r2SCAN gives LiGaAs$_2$O$_7$(001) [C2] (half a plane of LiGa termination above O) an E$_{surf}$ of 0.97 J/m².

r2SCAN gives Pr$_6$N$_3$S$_4$Br(103) [Pnma] (Br (out of SBr) termination above PrS, PrBr, S, S (out of SBr) and S) (remark: 4f levels left out) a directionally averaged tensile surface stress of 0.1 N/m.

r2SCAN+rVV10 gives a neutral Ta vacancy in Ta2NiSe7 [C2/m] (site 4i at 0.27 0 0.91, Ta-rich) an unrelaxed E$_{form}$ of 5.35 eV and a change in net magnetic moment of 0.0 μ_B.

r2SCAN+rVV10 with HSE06 band edges predicts that Te on Zn's site in Zn3BeTe4 [I-42m] (site 2a at 0 0 0) has a ZPL (h⁺ capture at q = -1) of 1.45 eV, a structural relaxation energy after a defect of charge -1 captures a hole of 0.71 eV, an average vibrational quantum for hole capture by a center of charge -1 of 12 meV, a lower bound on the electron–phonon coupling strength (Huang–Rhys S) for hole capture at defect charge -1 of 60.2, a classical activation energy for non-radiative capture of a hole by the defect with charge -1 of 0.19 eV and a luminescence peak if a centre of charge -1 captures a hole radiatively of 0.74 eV.

r2SCAN+U gives Rb$_2$NaMnO$_4$(100) [P2$_1$/m] (Na termination above 2 O) a sphere-integrated magnetic moment of the topmost manganese atoms of 1.54 μ_B.

r2SCAN+U predicts that Co$_4$B$_6$O$_{13}$ [I$\bar{4}$3m] has a hull distance of 0.0 meV per atom and a density ρ of 4.02 g/cm³.

r2SCAN gives Sc$_5$Rh$_4$Si$_{10}$(221) [P4/mbm] (ScSi$_4$ termination above 3 Si) a vacuum work function of 4.24 eV.

r2SCAN+U predicts that BaCaFeF$_7$(111) [P2/c] (F termination above 3 F) has an E$_{surf}$ of 0.44 J/m².

r2SCAN predicts that ScNi$_5$(10$\bar{1}$0) [P6/mmm] (ScNi termination above Ni) has a vacuum work function of 3.77 eV.

CCSD(T) embedded in RPA+ predicts that I diffusion via vacancies in rock-salt RbI (q = +1) has a single-hop diffusion barrier at the shortest hop distance of 5.23 Å of 0.66 eV.

r2SCAN with HSE06 band edges gives Al on the B site (AlB) in Al$_7$BN$_8$ [Cm] (in the growth regime where the defect forms most readily) (remark: further charges may be stable; Its formation energy is below zero at every Fermi level, so either the crystal takes up this defect in bulk, or a competing phase that would limit it isn't listed) an energy of defect formation with the Fermi level at the gap centre of -2.35 eV.

HSE06 predicts that Ba$_3$Er$_2$O$_5$Cl$_2$(001) [I4/mmm] (Cl termination above Ba, from the bulk band edges) (remark: 4f levels left out) has an electron affinity χ of 1.26 eV.

r2SCAN with HSE06 band edges gives La on the In site (LaIn) in LaInS$_3$ [Pnma] (in the growth regime where the defect forms most readily) an energy of defect formation with the Fermi level at the gap centre of 1.01 eV.

HSE06 predicts that a random mixed crystal of GdAl$_{0.25}$Sc$_{0.75}$O$_3$ [Pnma] has a theoretical band-gap energy of 6.25 eV.

r2SCAN gives Tm$_6$Ni$_2$Ga(011) [Immm] (half a plane of Ga termination above Tm) a vacuum work function of 3.29 eV.

r2SCAN with HSE06 band edges gives Ti on La's site in LaHPo [P-6m2] a free-to-bound emission linewidth at 300 K (hole capture in charge state 0) of 0.47 eV.